{"compound": "W6SeS3", "space_group": "Amm2, #38", "method": "rev-vdW-DF2", "remark": "doubtful: it includes the strain energy of another functional's geometry", "ΔH_mix relative to W3S2 (I4/mmm) and W3Se2 (I4/mmm) [meV atom⁻¹]": 2.940}
{"compound": "W3SeS", "space_group": "Cmcm, #63", "method": "TPSS", "remark": "doubtful: it includes the strain energy of another functional's geometry", "ΔH_mix relative to W3S2 (I4/mmm) and W3Se2 (I4/mmm) [meV atom⁻¹]": 5.068}